Calculated properties

Formula; Symmetry; System; Theory; Remark; Result; measured
monoclinic Ba₂Au₂Zn; C2/m, no. 12; -; DFT-r2SCAN; -; "a-axis lattice constant 12.15 Å; lattice parameter b 4.571 Å; lattice constant c 12.24 Å; crystallographic density Dx 8.003 g/cc; ⟨dNN⟩ 2.956 Å; angle between the a and c axes of the conventional cell 116.4 degrees"; -
rhombohedral Pd₃Cu₂In₂; R3̄m, no. 166; +1% biaxial strain parallel to (0001); DFT-HSE06; -; "N(E) within ~0.2 eV of EF 0.293 states/eV per atom; energy difference ΔE with respect to the unstrained lattice 2.413 meV/atom; direction-averaged in-plane stress σip (positive for tension) 2.445 GPa"; -
C2H18HgN2O12S2; P-1; at 1 GPa; DD-RSH-CAM+SOC; -; calculated band gap 8.3 eV; -
rhombohedral Ge₂SiC; R3m, no. 160; -; r2SCAN+SOC; -; average volume per atom 16 Å^3/atom; -
orthorhombic InGa₃PSb₃; Pmm2, no. 25; -; vdW-DF-C09; -; calculated band gap 0.0 eV; -
trigonal CrGaF₆; P3, no. 143; -; PBEsol+DMFT; -; "largest screened d-shell local moment in the paramagnetic phase 2.943 μB; maximum instantaneous local moment of a d shell 3.023 μB"; -
Ru3CrN4; R-3m; on the lattice of Ti3CrN4; PBEsol+DMFT; -; "largest screened d-shell local moment in the paramagnetic phase 1.987 μB; maximum instantaneous local moment of a d shell 2.577 μB; QP mass enhancement 2.367"; -
tetragonal GeSi₇; P4̄m2, no. 115; -; DFT-PBEsol; doubtful; conduction-band effective mass 0.36 m_0; -
tetragonal WGe; P4/nmm, no. 129; -; DFT-HSE06; doubtful: it includes the strain energy of another functional's geometry; enthalpy of formation 0.1 eV atom⁻¹; -
tetragonal EuMg₂Ag₄; I4/mmm, no. 139; -; SevenNet-0 (machine-learned potential); -; lowest Γ-point phonon frequency excluding acoustic modes (imaginary reported as negative) 51.32 cm⁻¹; -
orthorhombic ZrGe; Pnma, no. 62; -0.75% biaxial strain parallel to (001); DFT-PBEsol; -; calculated band gap 0.0 eV; unstrained ZrGe (Pnma): band gap 0 eV (metallic, no gap)
monoclinic H₄ZnO₂F₂; C2/m, no. 12; -; RPA@r2SCAN; -; enthalpy of formation -1.5 eV atom⁻¹; -